Simulation summary

With HISS, we obtain for Zn-on-Hf substitutional defect near the amorphous HfO<sub>2</sub>/amorphous InGaZnO<sub>4</sub> heterointerface (at a depth of 5.5 Å in amorphous HfO<sub>2</sub> from interface 2, 7-fold coordinated by O) (remark: one site in one model; a metastable level in HSE06; the same calculation in HSE06 missed its lab check) a transition level above valence band of amorphous InGaZnO4 (-1/-2) of 1.67 eV.
Calculations on W on Ga's site with added H near the interface of amorphous SiO2 on amorphous InGaZnO4 (model 2) (1.8 Å into the amorphous InGaZnO4 from interface 1) with TASK (remark: one site in one model; the glass itself may hold the carrier; the passivant doesn't stay bonded at the defect; includes a wider rearrangement of the stack; not checked against measurements) yield a transition level above valence band of amorphous InGaZnO4 (+1/0) of 2.22 eV.